Calculated properties

Formula; Symmetry; System; Method; Remark; Result
tetragonal MgAl2Se4; P-42m; -; rev-vdW-DF2; -; E_f -1.00 eV atom⁻¹
monoclinic CsK3Au2Bi2; Pm; -; r2SCAN50; -; calculated minimum vertical band gap 3.124 eV
SrIn2O4; P21/m; -; LDA; doubtful: it includes the strain energy of another functional's geometry; E_f -2.26 eV atom⁻¹
tetragonal Al2SbBi; I-42d; -; revPBE0; -; calculated VBM–CBM gap 1.80 eV
monoclinic Sr2AgAuO4; C2/m; (100) plane strained biaxially by -0.5%; PBEsol+D3(BJ); -; atomic volume 14.8 Å³/atom
tetragonal AlB2As3; I-4m2; -; PBEsol; -; "lowest zone-center optical phonon frequency (negative if imaginary) 98.09 cm-1; Tr(κL)/3 at 300 K 81.16 W/(m·K); κph(300 K) perpendicular to the c axis 94.29 W/(m·K); isotropic average of the lattice thermal conductivity tensor at 300 K in the absence of isotopic disorder 82.64 W/(m·K)"
rhombohedral Cd2Mg3S3Se2; R3m; -; Hartree-Fock; -; lowest zone-center optical phonon frequency (negative if imaginary) 32.52 cm-1
Ga2I3Br; C2; -; HSE06+D3(BJ); -; K0 12 GPa
tetragonal Ta2Zr2Ru; I4/mmm; -; r²SCAN; doubtful: it relaxed to a cell whose proportions differ from the given one's by over 8%; "C33 210.9 GPa; C44 55.21 GPa; Hill-averaged Poisson ratio 0.308; longitudinal wave velocity of the polycrystalline aggregate 4.462 km/s; polycrystalline transverse sound velocity 2.349 km/s; θD^el 290.0 K"
tetragonal LuSc3S4F4; I4mm; (110) in-plane biaxial strain of +2.25%, no out-of-plane cell relaxation; r²SCAN; -; calculated minimum vertical band gap 1.189 eV
orthorhombic Ti5Te; Cmmm; external pressure of 8 GPa; PBEsol; -; electronic DOS in a window of about ±0.2 eV centered on the Fermi energy 1.361 states/eV per atom
BaHfBi2O8; C2/m; -; MACE-MPA-0 (machine-learned potential); -; "shear modulus (VRH average) 27.75 GPa; E_VRH 70.27 GPa; Hill-averaged Poisson ratio 0.266; longitudinal wave velocity of the polycrystalline aggregate 3.481 km/s; polycrystalline transverse sound velocity 1.966 km/s; θD^el 255.2 K"
rhombohedral Al2S3 (aluminium sulphide); R-3; -; PBEsol; -; ε(0) 14.3
orthorhombic ZrCoZn; Cmcm; +0.8% [001] uniaxial strain; r²SCAN; -; atomic volume 15.2 Å³/atom
monoclinic Hf2Zr2GeSi; C2; -; SG4; -; E_f -0.84 eV atom⁻¹
BaCa2MgO; P4/mmm; -; PBEsol; -; "C33 64.87 GPa; C44 26.65 GPa; Hill-averaged Poisson ratio 0.245; longitudinal wave velocity of the polycrystalline aggregate 4.552 km/s; polycrystalline transverse sound velocity 2.644 km/s; θD^el 292.1 K"
hexagonal Na2AgAuSe2; P-6m2; with the lattice vectors of Na2AgAuTe2; HSE06; -; lowest zone-center optical phonon frequency (negative if imaginary) -83.55 cm-1
L12 Ag3In; -; +1% [111] uniaxial strain; PBEsol; doubtful: the k-mesh, or the interpolation on it, may be too coarse; lowest zone-center optical phonon frequency (negative if imaginary) 96.02 cm-1
trigonal NaLiBe2As2; P-3m1; -; PET-OMat-S (machine-learned potential); -; "shear modulus (VRH average) 34.00 GPa; E_VRH 81.59 GPa; C11 162.1 GPa; C12 37.32 GPa; C13 10.64 GPa; C33 46.88 GPa"
orthorhombic Mg5TeSe4; Immm; -; r2SCANh+SOC; -; calculated minimum vertical band gap 1.975 eV
orthorhombic Ga2Al3P4As; Imm2; (010) plane strained biaxially by -1.2%; r²SCAN; -; ε(0) 10.3
monoclinic AlSb3S2Se4; Cm; -; r²SCAN; -; E_f -0.38 eV atom⁻¹
orthorhombic La4CuAu2Ge; Pmm2; -; HSE06; -; atomic volume 27.4 Å³/atom
TiSi; P4/mmm; -; PBEsol; -; ⟨vF⟩ 4.962 10⁵ m/s
tetragonal ScPtPdZn; I-4m2; -; PET-OMat-S (machine-learned potential); -; atomic volume 16.1 Å³/atom
monoclinic InAl2GaO6; Cm; -; r2SCAN+rVV10; -; electron band mass 0.32 mₑ
tetragonal Sc3Ru2Ir; P4/mmm; with the lattice vectors of Sc3Ru2Ni; PBEsol; doubtful; "polarization-averaged intraband plasma energy 6.502 eV; ħω_p,ab 6.465 eV"
trigonal Nb2W3Mo4; P-3m1; (0001) plane strained biaxially by +1%; HSE06; -; atomic volume 16.2 Å³/atom
hexagonal ZnTa3B8; P6/mmm; -; HSE06; without LO-TO splitting; highest phonon wavenumber at q = 0 (without LO–TO splitting) 841 cm-1
trigonal Ag2Ga2S3Te; P3m1; with the lattice vectors of In2Ga2S3Te; HSE06+D3(BJ); -; calculated VBM–CBM gap 0.00 eV
cubic Fr2NaGaF6; Fm-3m; -; r2SCAN+D4+SOC; -; E_f -3.04 eV atom⁻¹
rhombohedral Ti2B; R-3m; -; SOGGA; -; E_f -0.27 eV atom⁻¹